Calculated properties

(2×1) Ge(100) with one iodine atom chemisorbed on each atom of the surface dimers, etch step (*Ge)2(*GeI)GeI + I2(g) → (*Ge)(*GeI)GeI2 + *GeI (I2 breaking the Ge-Ge back bond), in-plane cell area of 1.28 nm² by RPBE//r2SCAN+rVV10 (remark: not checked against measurements) => E_ads of the reactant (negative if bound) 0.07 eV, ΔE_rxn from isolated reactants to product 2.98 eV
amorphous SiO2 slab carrying 4.1 F atoms per nm² of surface, etch step (*O)2SiF2 + CF4(g) → (*O)SiF3 + *OCF3 (CF4 breaking the Si-O back bond; once the site has reacted with 1 HF), attack on the 1.60 Å bond of the Si with pre-reaction bonds to F (1.56, 1.57 Å) and O (1.60, 1.60 Å), in a cell of 1.45 nm² by HSE06-D3(BJ)//r2SCAN+rVV10 with a CCSD(T) cluster correction (remark: not checked against measurements; one patch of a glass that a learned potential made; one site of one small amorphous model; the surface is metastable, as it has a lower form) => E_ads of the reactant (negative if bound) -0.19 eV, ΔE_rxn from isolated reactants to product -0.22 eV